{"formula": "WSi2", "case": "(001) film, about 12 Å thick, with As for the outermost Si", "xc": "SCAN", "DOS within ~0.2 eV of EF [states/eV per atom]": 0.679}
{"formula": "Si₅C (112̄0)", "sg": "P3m1", "case": "5.4 Å thick", "xc": "PW91", "DOS within ~0.2 eV of EF [states/eV per atom]": 0.276}
{"formula": "VO2", "case": "(100) film, about 9 Å thick, with Se for the outermost O", "xc": "AM05", "DOS within ~0.2 eV of EF [states/eV per atom]": 0.465, "spin polarization around the Fermi energy [%]": 73.60, "largest atomic spin magnetic moment [Bohr magnetons]": 1.412}
{"formula": "TiRuGe", "case": "(001) slab, thickness t ≈ 12 Å (ordered-cell indices)", "xc": "PBE", "DOS within ~0.2 eV of EF [states/eV per atom]": 0.468}
{"formula": "TaSSe", "sg": "P2₁/m", "xc": "r²SCAN+D3(BJ)", "DOS within ~0.2 eV of EF [states/eV per atom]": 0.451}
{"formula": "MnAlGe (manganese aluminum germanide)", "case": "(001) slab, ca. 12 Å thick, outermost aluminum exchanged for magnesium", "xc": "PBE", "DOS within ~0.2 eV of EF [states/eV per atom]": 0.399, "spin polarization around the Fermi energy [%]": 12.67, "largest atomic spin magnetic moment [Bohr magnetons]": 1.950}
{"formula": "ZnSiBi₂", "sg": "R3m", "xc": "r²SCAN+SOC", "DOS within ~0.2 eV of EF [states/eV per atom]": 0.212, "Fermi velocity averaged over the Fermi surface [10⁵ m/s]": 4.840}
{"formula": "hexagonal close-packed rhodium metal", "xc": "SCAN", "DOS within ~0.2 eV of EF [states/eV per atom]": 1.546}
{"formula": "LiZrNbCu", "sg": "Pmm2", "xc": "r²SCAN", "DOS within ~0.2 eV of EF [states/eV per atom]": 0.723}
{"formula": "AuCu2Al", "sg": "Pmmm", "case": "(110) surface, 8.8 Å film", "xc": "revPBE", "DOS within ~0.2 eV of EF [states/eV per atom]": 0.345}
{"formula": "PtNiTe₂", "sg": "R3m", "xc": "PBEsol", "DOS within ~0.2 eV of EF [states/eV per atom]": 0.533, "Fermi velocity averaged over the Fermi surface [10⁵ m/s]": 6.709}
{"formula": "LaB₆ (lanthanum hexaboride)", "sg": "Pm3̄m", "case": "(111) surface, 11.9 Å thick", "xc": "RPBE+D3", "DOS within ~0.2 eV of EF [states/eV per atom]": 0.124}
{"formula": "TiSnSe₄", "sg": "P2/m", "xc": "optB88-vdW", "DOS within ~0.2 eV of EF [states/eV per atom]": 0.299}
{"formula": "IrCoGeSi", "sg": "P21", "case": "(100) surface, 9.3 Å film", "xc": "r²SCAN", "DOS within ~0.2 eV of EF [states/eV per atom]": 0.744}
{"formula": "Cu (copper)", "case": "(001) slab, film thickness ~11 Å", "xc": "PBE", "DOS within ~0.2 eV of EF [states/eV per atom]": 0.342}
{"formula": "hexagonal iron germanide (101̄0)", "sg": "P6/mmm", "case": "5.7 Å thick", "xc": "PBE", "DOS within ~0.2 eV of EF [states/eV per atom]": 0.638, "spin polarization around the Fermi energy [%]": -42.27, "largest atomic spin magnetic moment [Bohr magnetons]": 2.182}
{"formula": "BaHg (110)", "sg": "Pm3̄m", "case": "11.6 Å thick", "xc": "r²SCAN", "DOS within ~0.2 eV of EF [states/eV per atom]": 0.843}
{"formula": "ZrAs₂ (zirconium diarsenide)", "sg": "Pnma", "case": "(001) surface, 9.0 Å thick", "xc": "PBEsol", "remark": "doubtful", "DOS within ~0.2 eV of EF [states/eV per atom]": 0.106}
{"formula": "B11 ZrAg (001)", "case": "6.5 Å thick", "xc": "rev-vdW-DF2", "DOS within ~0.2 eV of EF [states/eV per atom]": 2.112}
{"formula": "TiTaSi₄ (110)", "sg": "F222", "case": "4.1 Å thick", "xc": "r²SCAN", "remark": "doubtful", "DOS within ~0.2 eV of EF [states/eV per atom]": 0.626}
{"formula": "NiAs-type CrSb", "sg": "P63/mmc", "case": "(10-10) surface, 3.4 Å film", "xc": "PBE", "DOS within ~0.2 eV of EF [states/eV per atom]": 0.931, "spin polarization around the Fermi energy [%]": 29.78, "largest atomic spin magnetic moment [Bohr magnetons]": 3.694}
{"formula": "WMoGeSi₃ (010)", "sg": "Amm2", "case": "9.1 Å thick", "xc": "r²SCAN", "DOS within ~0.2 eV of EF [states/eV per atom]": 0.435}
{"formula": "PdAu₃ (100)", "sg": "I4/mmm", "case": "6.1 Å thick", "xc": "PBEsol", "DOS within ~0.2 eV of EF [states/eV per atom]": 0.377}
{"formula": "TaPtAs₂Br₂", "sg": "Pm", "case": "2D form, 1-layer", "xc": "PBE+D3(BJ)", "DOS within ~0.2 eV of EF [states/eV per atom]": 0.493}